DFT results

[TASK] interstitially incorporated C close to where the SiO2 film meets the 4H-SiC(11-20) substrate, 0.9 Å deep in a-SiO2 from interface 1, coordination 1 C + 2 Si (q = +2), 1 C + 2 Si (q = -2) (remark: one site in one model; shallow levels aren't counted; includes a wider rearrangement of the stack; the defect moves or rebonds away from this site): stable charge with the Fermi level at the VBM of 4H-SiC = 1 e, stable charge with the Fermi level at the CBM of 4H-SiC = -2 e